First-principles data

Crystal & System & Functional & Remark & Passivation reaction energy (negative if exothermic) exchanging atoms with rhombohedral Sb and Si (Fermi level at mid-gap of Si) [eV] \\
\hline
Si(001)/Si4O5N2 system & Si dangling bond (backed by three Si, a model of the Pb1 centre) with Sb in place of the Si near the interface, 1.1 Å into the Si from interface 2 & r2SCAN & one site in one model; not checked against measurements & -0.65 \\